{"compound": "Zr3PtS3Se5", "space_group": "P3m1", "method": "rVV10", "volume [Å³/atom]": 23.9}
{"compound": "Co4NiPd3Si4", "space_group": "I-42m, tetragonal", "system": "on the lattice of Pt4NiPd3Si4", "method": "PET-OMat-S (machine-learned potential)", "remark": "without LO-TO splitting", "highest zone-center phonon [cm-1]": 368}
{"compound": "BaSn2S3", "space_group": "C2/c, monoclinic", "method": "hybrid DFT (HSE06)", "theoretical smallest direct gap [eV]": 2.219}
{"compound": "HfZrIn", "space_group": "P4/nmm, tetragonal", "method": "DFT (PBEsol)", "lowest optical phonon at the zone centre (negative if imaginary) [cm⁻¹]": 68.19}